1. diamond cubic Si (Fd-3m), Bi on Si's site next to interstitial Cl, net spin 0 μB at charge +2 and 1 μB at charge +1: HISS (remark: one charge is never the lowest (negative U); the pair isn't bound at some charges; from an extrapolated curve; such values missed their lab check) reorganization energy in charge state +1, from the optimized geometry of charge state +2 0.16 eV, Huang–Rhys factor in charge state +1, starting from the geometry of charge state +2 10
2. anatase TiO₂, Sc_Ti, net spin 1 μB at charge 0 and 0 μB at charge -1: r2SCAN (remark: the same atoms are lower as another defect; from an extrapolated curve; such values missed their lab check) reorganization energy in charge state 0, from the optimized geometry of charge state -1 0.72 eV, Huang–Rhys factor in charge state 0, starting from the geometry of charge state -1 17
3. beta-Ga2O3 (C2/m), Se on O's site, on the O site with 3 Ga neighbours at a mean 1.91 Å, net spin 0 μB at charge +2 and 1 μB at charge +1: r2SCAN (remark: a lower electronic state was found; one charge is never the lowest (negative U); from an extrapolated curve; such values missed their lab check) reorganization energy in charge state +1, from the optimized geometry of charge state +2 2.17 eV
4. α-quartz SiO₂, nearest-neighbor As_Si–Al_Si pair, net spin 1 μB at charge -1 and 0 μB at charge -2: HISS (remark: one charge is never the lowest (negative U); the pair isn't bound at some charges; such values missed their lab check) reorganization energy in charge state -1, from the optimized geometry of charge state -2 1.75 eV, Huang–Rhys factor in charge state -1, starting from the geometry of charge state -2 42, ħω_eff, charge state q = -1, along the -1/-2 configuration coordinate 36 meV, reorganization energy in charge state -2, from the optimized geometry of charge state -1 2.03 eV, Huang–Rhys factor in charge state -2, starting from the geometry of charge state -1 46, ħω_eff, charge state q = -2, along the -1/-2 configuration coordinate 39 meV